Calculated properties

the reactant complex of the gas-phase abstraction Ru(cymene)(chd) + CH3 → Ru(cyclo[C(C(CH3)2)CHCHC(CH3)CHCH])(chd) + CH4 (doublet; chd: 1,3-cyclohexadiene, cymene: p-cymene) was studied in ωB97X-D3(BJ), where its C-H distance (bond that the reaction breaks) equals 1.10 Å, its C-H Mayer bond order (bond that the reaction breaks) equals 0.92, its C-H distance (bond that the reaction forms) equals 2.78 Å and its C-H Mayer bond order (bond that the reaction forms) equals 0.03.

The band of the antisymmetric C-H stretch of CH2 bonded to Al and C (mixed with the antisymmetric C-H stretch of CH3 bonded to C; one mode per cell) at the reacting site after the step O-H* + AlEt3 → O-AlEt2* + C2H6 on hydroxyl-terminated monoclinic HfO<sub>2</sub>(-111) with 2.3 terminal and 2.3 bridged OH per nm² (simulation cell of 1.3 nm²) was studied in GGA-PBEsol (remark: such values missed their lab check in r2SCAN+rVV10; the product may have lower forms), where its harmonic wavenumber equals 2956 cm-1.

Within HSE06 on r2SCAN geometries, Ir on Si's site at the perfect 60° dislocation in Si (space group Fd-3m) (Burgers vector 1/2⟨110⟩, line along ⟨110⟩, glide plane (111), core structure: glide set, with a 5/7 ring and its core atoms paired along the line, one defect per 15.4 Å of line) (remark: the same calculation in r2SCAN missed its lab check) is found to have a binding energy to the dislocation (positive if they attract, Fermi level 0.23 eV above the valence band) of 0.69 eV and a binding energy to the dislocation (positive if they attract, Fermi level 0.73 eV above the valence band) of 1.35 eV.

Within RPBE//rev-vdW-DF2, CHOH(a) → HCO(a) + H(a) on the Si-terminated (110) face of Mo<sub>5</sub>Si<sub>3</sub> (remark: not checked against measurements) is found to have a reaction energy (each species adsorbed separately) of -0.66 eV.

Within RPBE ΔSCF on r2SCAN+rVV10 geometries, an Al atom (bonded to N, and to 3 Rh of the surface) of intact adsorbed AlH3(NMe3) on adsorbate-free Rh(111) (θ = 1.01 nm⁻²) (remark: its lab check passed, but had no case like this; partly dissociated, with a bond stretched by over 18%; its calibration, in a metal, may not carry over) is found to have a core-level Al 2p3/2 binding energy (from the Fermi level, calibrated to one measured line) of 73.35 eV.

Within r²SCAN, Ru at the coherent interface of Ir(111) with Ru(0001) (1 solute per 0.77 nm², 1:1 surface unit cell match, twist angle 0°, Ru strain 0.5% and 0.5%) (remark: this method missed its lab check; an idealized interface, with no sites tried inside the Ru; the conductor would break within itself first) is found to have a Rice-Wang change in the work of separation per solute atom (negative if embrittling) (solute on the Ir fracture surface) of -0.16 eV and a change in the work of separation per area (solute on the Ir fracture surface) of -0.03 J/m².

The carbon–titanium complex (C<sub>N</sub>–Ti<sub>Al</sub>) in wurtzite AlN (charge -1, spin 1/2, about Cs symmetry, nucleus: Al with 4 N at 1.87 to 1.90 Å, 3.03 Å from the atom with the most spin, mean of 2 alike) was studied in HSE (remark: the isotropic part lacks core polarization), where its principal ²⁷Al hyperfine value (smallest in size) equals 15.2 MHz, its principal ²⁷Al hyperfine value (middle in size) equals 15.9 MHz and its principal ²⁷Al hyperfine value (largest in size) equals 18.0 MHz.

Within optB88-vdW//rev-vdW-DF2, the reaction Ir(cod)(Cp)* → Ir(cod)* + (Cp)* on Ir(100) (cod: 1,5-cyclooctadiene) (remark: this method puts whole depositions too far uphill) is found to have a reaction energy (each species adsorbed separately) of -3.96 eV.

C on O's site next to interstitial K in α-quartz SiO2 (space group P3221) (charge +1, spin 1, about C1 symmetry, nucleus: O with 2 Si at 1.61 to 1.62 Å, 2.77 Å from the atom with the most spin) was studied in HSE, where its principal ¹⁷O hyperfine value (smallest in size) equals -0.13 MHz, its principal ¹⁷O hyperfine value (middle in size) equals 1.01 MHz, its principal ¹⁷O hyperfine value (largest in size) equals -7.14 MHz and its core-polarization part of the isotropic ¹⁷O hyperfine coupling equals 2.28 MHz.

a Si dangling bond (back-bonded to two Ge and one O) near the HfO<sub>2</sub>/SiO<sub>2</sub>/Si<sub>0.75</sub>Ge<sub>0.25</sub>(001) interface with Si<sub>0.75</sub>Ge<sub>0.25</sub> strained to Si (0.4 Å into the Si0.75Ge0.25 from interface 4, the lower (001) face of Si0.75Ge0.25 against SiO2, total charge 0, reaction: Si• + HF → Si-F + H) was studied in r2SCAN + harmonic transition-state theory (remark: one path at one site in one model; the released atom ends up bonded, not free; an end point may not be fully relaxed; more than one step, with one saddle converged; only H's modes are counted; no tunnelling; not checked against measurements), where its kinetic isotope effect on the reverse rate, hydrogen over deuterium (at 125 °C) equals 2.5 and its kinetic isotope effect on the reverse rate, hydrogen over deuterium (at 400 °C) equals 1.8.

Rh migration by the vacancy mechanism in ZrSi2 (space group Cmcm) (on Si's site, paired with a vacancy of Si, axes c < a < b) was studied in r²SCAN (remark: not checked against measurements; activation energies built on it missed their lab check), where its migration barrier (within the (010) plane) equals 1.46 eV, its upper bound on the migration barrier (in all three dimensions) equals 1.75 eV and its top of the highest hop in which the guest moves (above the lowest guest-vacancy pair) equals 1.46 eV.

Within r2SCAN-D4//ωB97X-D3(BJ), the reactant complex of the gas-phase ligand exchange TaHF4 + BH3 → TaH2F3 + BH2F (singlet) (remark: not checked against measurements) is found to have an enthalpy at 298 K relative to the separated reactants of -165.9 kJ/mol.

Within RPBE//rev-vdW-DF2, the SiH<sub>2</sub>I<sub>2</sub>* → SiH<sub>2</sub>I* + I* step on CoSi<sub>2</sub>(111) with Si termination and 3.4 EtCp per nm² preadsorbed (A = 1.49 nm²) (remark: the layer has a lower arrangement that the search missed; a lower path may have been missed; no saddle, and the path may rise further; the reactant is unbound in this method, so this means little) is found to have an energy of the proposed path's top above the adsorbed reactant of 2.26 eV.

An N vacancy (in the electrode's outer plane; nearest its centre are Ti at 2.1 Å, Ti at 2.3 Å and Ti at 2.3 Å) in a stack of TiN(001)/a-Ta<sub>2</sub>O<sub>5</sub>/TiN(001) stack with 5.2 extra O atoms per nm² was studied in PBEsol on r2SCAN geometries (remark: atoms' shifts narrowly missed their lab check; one small model of the interface), where its initial-state Ti 2p binding-energy shift caused by the defect (one atom 2.1 Å from the defect's centre) equals -0.17 eV, its initial-state Ti 2p binding-energy shift caused by the defect (mean over 2 atoms 2.3 Å from the defect's centre, the lower in value of 2 sorts there) equals -0.29 eV, its initial-state Ti 2p binding-energy shift caused by the defect (mean over 2 atoms 2.3 Å from the defect's centre, the higher in value of 2 sorts there) equals -0.25 eV, its initial-state O 1s binding-energy shift caused by the defect (one atom 2.6 Å from the defect's centre) equals -0.05 eV, its initial-state O 1s binding-energy shift caused by the defect (one atom 2.7 Å from the defect's centre) equals -0.07 eV and its initial-state O 1s binding-energy shift caused by the defect (one atom 2.8 Å from the defect's centre) equals -0.10 eV.

Within HSE, the silicon–vacancy complex (Si<sub>Hf</sub>–Va<sub>Hf</sub>) in zircon-type HfSiO<sub>4</sub> (charge 0, spin 1, about C1 symmetry, nucleus: Si with 4 O at 1.61 to 1.70 Å, 1.7 Å from the atom with the most spin) (remark: the isotropic part lacks core polarization) is found to have a principal ²⁹Si hyperfine value (smallest in size) of 15.2 MHz, a principal ²⁹Si hyperfine value (middle in size) of 16.6 MHz and a principal ²⁹Si hyperfine value (largest in size) of 17.0 MHz.

The reaction 1/2 S2(g) → S(surface) on originally adsorbate-free Ge(100) with buckled dimer rows in p(2×2) order, with 9.4 S nm⁻² added by adsorption (cell area 1.28 nm²) was studied in HSE06//r2SCAN+rVV10 (remark: r2SCAN+rVV10 missed its lab check on metals; a rebuilt layer, which a real surface needn't reach), where its mean reaction energy (from zero up to this coverage) equals -1.52 eV and its mean reaction energy (from 6.2 per nm² up to this coverage) equals -1.21 eV.